At the r2SCAN level, amorphous Si32.5B8.1O23.8N35.6 (remark: a learned potential made the glass) shows a static dielectric constant of 6.38.
According to r2SCAN+rVV10, amorphous Ge-Te-As (31 at.% Te and 26 at.% As, balance Ge) (remark: a learned potential made the glass) has a density of 5.265 g/cm³, a Young's modulus of 32.3 GPa, a mean coordination of 3.13, a mean bond length of 2.578 Å and a formation energy of 0.0897 eV/atom.
According to a learned potential, amorphous Al-Ta-Si-O (cation ratio Al:Ta:Si = 70:21:9) has a density of 4.121 g/cm³, a number density of 78.16 atoms/nm³ and a mean coordination of the cations of 4.626.
According to r2SCAN+rVV10, amorphous Hf-Ta-Zr-O (cation ratio Hf:Ta:Zr = 65:27:8) (remark: a learned potential made the glass) has a density of 8.859 g/cm³, a Young's modulus of 129 GPa, a mean coordination of the cations of 6.36, a mean bond length of 2.080 Å and a formation energy of -3.52 eV/atom.
According to r2SCAN, amorphous Co-Zr-Si (17 at.% Zr and 13 at.% Si, balance Co) (remark: a learned potential made the glass) has a density of 7.835 g/cm³, a mean coordination of 12.4, a mean bond length of 2.628 Å and a formation energy of -0.161 eV/atom.
At the r2SCAN with HSE06's shift level, amorphous Si-Mg-Al-O (cation ratio Si:Mg:Al = 83:10:7) (remark: a learned potential made the glass) shows a calculated Tauc gap of 6.95 eV and a refractive index at 633 nm of 1.473.
At the r2SCAN level, amorphous La53Ta27Al15Hf5 oxide (remark: a learned potential made the glass) shows a static dielectric constant of 19.5.
According to r2SCAN with HSE06's shift, amorphous Hf-Al-Si-O (cation ratio Hf:Al:Si = 79:12:9) (remark: a learned potential made the glass) has a calculated Tauc gap of 5.64 eV and a refractive index at 633 nm of 2.021.
According to r2SCAN with HSE06's shift, amorphous Si34.5Al3O40.6N21.9 (remark: a learned potential made the glass) has a calculated Tauc gap of 5.48 eV and a refractive index at 633 nm of 1.695.
At the r2SCAN+rVV10 level, amorphous Si22.3Y16.3B2O33.8N25.5 (remark: a learned potential made the glass) shows a density of 3.845 g/cm³, a Young's modulus of 115 GPa, a mean coordination of the cations of 4.84, a mean bond length of 2.027 Å and a formation energy of -2.45 eV/atom.
According to r2SCAN, amorphous Si-Sr-O (cation ratio Si:Sr = 65:35) (remark: a learned potential made the glass) has a static dielectric constant of 7.43.
At the r2SCAN level, amorphous Al50Hf39Sc11 oxynitride with 47% N (remark: a learned potential made the glass) shows a static dielectric constant of 15.7.
According to r2SCAN with HSE06's shift, amorphous Te-Si-Se (35 at.% Si and 17 at.% Se, balance Te) (remark: a learned potential made the glass; this method failed a lab check: Tauc gap, between like materials) has a calculated Tauc gap of 1.40 eV.
At the r2SCAN+rVV10 level, amorphous La-Hf-Al-O (cation ratio La:Hf:Al = 39:32:29) (remark: a learned potential made the glass) shows a density of 6.546 g/cm³, a Young's modulus of 108 GPa, a mean coordination of the cations of 5.97, a mean bond length of 2.215 Å and a formation energy of -3.62 eV/atom.
At the r2SCAN with HSE06's shift level, amorphous Sn-Zn-Ga-Al-O (cation ratio Sn:Zn:Ga:Al = 57:20:14:9) (remark: a learned potential made the glass) shows a refractive index at 633 nm of 2.006.
At the r2SCAN level, amorphous Si35.2O53.8N11 (remark: a learned potential made the glass) shows a static dielectric constant of 4.42.
According to r2SCAN+rVV10, amorphous Si69Ca18P13 oxide (remark: a learned potential made the glass) has a density of 2.464 g/cm³, a Young's modulus of 58.5 GPa, a mean coordination of the cations of 4.37, a mean bond length of 1.800 Å and a formation energy of -2.95 eV/atom.
According to r2SCAN+rVV10, amorphous Hf16.6Zr11.7Al9.5O44.8N17.4 (remark: a learned potential made the glass) has a density of 7.094 g/cm³, a Young's modulus of 151 GPa, a mean coordination of the cations of 5.69, a mean bond length of 2.077 Å and a formation energy of -2.98 eV/atom.
According to r2SCAN, amorphous Si25.4B11.1Ba3.2O39.2N21.1 (remark: a learned potential made the glass) has a static dielectric constant of 6.25.
At the r2SCAN+rVV10 level, amorphous Si-Mg-O (cation ratio Si:Mg = 71:29) (remark: a learned potential made the glass) shows a density of 2.524 g/cm³, a Young's modulus of 78.8 GPa, a mean coordination of the cations of 4.17, a mean bond length of 1.747 Å and a formation energy of -2.96 eV/atom.
According to HSE06, amorphous As-S-Ga (45 at.% S and 9 at.% Ga, balance As) (remark: a learned potential made the glass) has a calculated gap without tail states of 2.13 eV.
According to r2SCAN+rVV10, amorphous Si30Zr6.6O43.7N19.7 (remark: a learned potential made the glass) has a density of 3.089 g/cm³, a Young's modulus of 120 GPa, a mean coordination of the cations of 4.34, a mean bond length of 1.777 Å and a formation energy of -2.41 eV/atom.
At the HSE06 level, amorphous Si25.9Sc10.1O58.3N5.8 (remark: a learned potential made the glass) shows a calculated gap with tail states of 4.58 eV.
At the r2SCAN level, amorphous Ta-Zr-Al-Si-O (cation ratio Ta:Zr:Al:Si = 71:18:6:5) (remark: a learned potential made the glass) shows a static dielectric constant of 16.9.
At the r2SCAN with HSE06's shift level, amorphous Hf77Al23 oxynitride with 19% N (remark: a learned potential made the glass) shows a calculated Tauc gap of 3.96 eV and a refractive index at 633 nm of 2.161.
At the a learned potential level, amorphous Si-Sr-Ta-O (cation ratio Si:Sr:Ta = 39:39:22) shows a density of 4.563 g/cm³, a number density of 66.48 atoms/nm³ and a mean coordination of the cations of 5.591.
According to r2SCAN+rVV10, amorphous Al42Si25B19Ca14 oxide (remark: a learned potential made the glass) has a density of 2.629 g/cm³, a Young's modulus of 82.3 GPa, a mean coordination of the cations of 4.29, a mean bond length of 1.828 Å and a formation energy of -3.05 eV/atom.
According to r2SCAN+rVV10, amorphous Hf32.1Al3.9Mg3.1O36.5N24.4 (remark: a learned potential made the glass) has a density of 8.948 g/cm³, a Young's modulus of 162 GPa, a mean coordination of the cations of 5.67, a mean bond length of 2.104 Å and a formation energy of -2.80 eV/atom.
At the r2SCAN+rVV10 level, amorphous Hf51La29Sc20 oxynitride with 19% N (remark: a learned potential made the glass) shows a density of 7.613 g/cm³, a Young's modulus of 123 GPa, a mean coordination of the cations of 6.17, a mean bond length of 2.239 Å and a formation energy of -3.34 eV/atom.
According to r2SCAN, amorphous Sn54Mg25Hf16In5 oxide (remark: a learned potential made the glass) has a static dielectric constant of 14.4.
At the r2SCAN level, amorphous In-Si-Ga-O (cation ratio In:Si:Ga = 51:28:21) (remark: a learned potential made the glass) shows a static dielectric constant of 10.9.
At the r2SCAN with HSE06's shift level, amorphous Se-S-Ge (33 at.% S and 31 at.% Ge, balance Se) (remark: a learned potential made the glass) shows a refractive index at 1550 nm of 2.240.